1. cubic Ag1 In1 Zr6 [Pm3̄], Mg replacing In (Mg_{In}), 1 of 4 replaced: HSE06 ΔE_sub 1.61 eV
2. Hg1 Se2 Te1, S replacing Se (S_{Se}) in a sheet, 1 of 24 replaced: HSE06 ΔE_sub 0.15 eV
3. monoclinic Ni1 Sc3 Zn2 [C2/m], Pt replacing Ni (Pt_{Ni}), 1 of 4 replaced: r2SCAN+rVV10 ΔE_sub -1.88 eV
4. L12 CrPt₃ [Pm3̄m], Au replacing Pt (Au_{Pt}), 1 of 24 replaced: PET-OMat-S (machine-learned potential) ΔE_sub 0.57 eV
5. La3Co2Sn7 [P2/m], Pt substituting for Co, 1 in 4: PBEsol ΔE_sub -1.01 eV
6. A15 V3Ir [Pm-3n], Au substituting for Ir, 1 in 8: optB86b-vdW (remark: doubtful: it includes the strain energy of another functional's geometry) ΔE_sub 1.73 eV
7. CdHgTe2 [Pm], Al substituting for Hg (site 1 of 3), 1 in 6: r2SCAN+SOC (remark: doubtful: it includes the strain energy of another functional's geometry) ΔE_sub 0.12 eV
8. cinnabar-type HgSe [P3₂21], Cl replacing Se (Cl_{Se}), 1 of 12 replaced: HSE06+D3(BJ) (remark: doubtful: it includes the strain energy of another functional's geometry) ΔE_sub 0.30 eV
9. Ag5In3 [Cmmm], Au substituting for Ag (site 1 of 3), 1 in 20: GAM ΔE_sub -0.13 eV
10. Cu2ZnSiS2Se2 [Fmm2], Ga substituting for Si, 1 in 4: optB86b-vdW (remark: doubtful: it includes the strain energy of another functional's geometry) ΔE_sub -0.19 eV
11. Pb7STe6 [P-1], In substituting for Pb (site 4 of 4), 1 in 14: rev-vdW-DF2 (remark: doubtful: it includes the strain energy of another functional's geometry) ΔE_sub 0.64 eV
12. tetragonal Al4 Au1 Pt3 Y2 [P4̄m2], Pd replacing Pt (Pd_{Pt}) (4-fold site), 1 of 12 replaced: PET-OMat-S (machine-learned potential) ΔE_sub 0.33 eV
13. beta-PbO, Na replacing Pb (Na_{Pb}), 1 of 16 replaced: LDA (remark: doubtful: it includes the strain energy of another functional's geometry) ΔE_sub 0.73 eV
14. tetragonal Ag1 In1 Sn1 Te4 [I4̄], Ga replacing Sn (Ga_{Sn}), 1 of 5 replaced: PET-OMat-S (machine-learned potential) ΔE_sub -0.13 eV
15. trigonal Hg1 Se3 Te3 Zn5 [P3m1], P replacing Se (P_{Se}) (site 2 of 3), 1 of 12 replaced: PET-MAD-S 1.6 (machine-learned potential) ΔE_sub 1.57 eV
16. cubic Ca1 Sc1 Zn4 [F4̄3m], Ag replacing Zn (Ag_{Zn}), 1 of 16 replaced: r²SCAN ΔE_sub 0.21 eV
17. orthorhombic As1 Sb1 Te3 [Pnma], Cl replacing Te (Cl_{Te}) (next to 1 As and 2 Sb), 1 of 24 replaced: HSE06+D3(BJ) (remark: doubtful: it includes the strain energy of another functional's geometry) ΔE_sub -0.08 eV
18. AlB2-type MgB₂, Be replacing Mg (Be_{Mg}), 1 of 24 replaced: r²SCAN ΔE_sub 1.18 eV
19. rhombohedral Au2 Pt1 Sc4 Zn1 [R3̄m], Cu replacing Pt (Cu_{Pt}), 1 of 4 replaced: PBEsol ΔE_sub 1.99 eV
20. tetragonal Sn1 Ti1 Zr2 [P4/mmm], Hf replacing Zr (Hf_{Zr}), 1 of 16 replaced: r²SCAN ΔE_sub 0.18 eV
21. orthorhombic Al1 Au1 Ta2 [Immm], Pt replacing Au (Pt_{Au}), 1 of 9 replaced: HSE06 (remark: doubtful: it includes the strain energy of another functional's geometry) ΔE_sub -1.20 eV
22. cubic Ta [Im3̄m], Hf substitutional (Hf_{Ta}), 1 of 32 replaced: PBEsol ΔE_sub 0.35 eV
23. tetragonal Ca2 Ga4 Ir3 Zn1 [P4̄m2], Cd replacing Ga (Cd_{Ga}) (site 2 of 3), 1 of 16 replaced: r²SCAN ΔE_sub 1.40 eV
24. B6C [R-3m], Ga substituting for B (next to 1 C), 1 in 48: r2SCAN+SOC ΔE_sub 3.62 eV